Crystal, Symmetry, Method, ⟨ε∞⟩, Directionally averaged long-wavelength refractive index, Signed birefringence (nε − nω)
ordered Ga0.2Sc0.8N, I-4, PBEsol, 6.658, 2.580, 0.001